formula & system & theory & remark & average magnitude of the ⁶⁷Zn quadrupole coupling constant C_Q over all Zn atoms [MHz] & magnitude of the ⁶⁷Zn quadrupole coupling constant C_Q averaged over the 9 atoms with 4 O nearest neighbors [MHz] & magnitude of the ⁶⁷Zn quadrupole coupling constant C_Q averaged over the 3 atoms with 5 O nearest neighbors [MHz] \\
\hline
amorphous 3:2:1 indium-gallium-zinc oxide & 12 Zn atoms, defect-free, quenched sample 3 & r2SCAN with semicore states & such values missed their lab check; a learned potential made the glass & 22.1 & 24.8 & 14.1 \\